Simulation summary

In2AlAs3 (Cmc2_1, orthorhombic)
functional: MACE-MPA-0 (machine-learned potential)
formation energy: -0.32 eV per atom

InSb-I, titanium-for-indium substitution, 1 in 16
functional: SCAN
remark: doubtful: it includes the strain energy of another functional's geometry
substitution energy: 0.80 eV

Ir4Zn3Si (I4/mmm), neutral O interstitial, 32-atom cell, from the pure elements
functional: r2SCAN meta-GGA
formation energy: 1.52 eV

RuNi3InSi7 (P1, triclinic), close pair
functional: optPBE-vdW
density of states within about 0.4 eV of the Fermi level: 0.294 states/eV per atom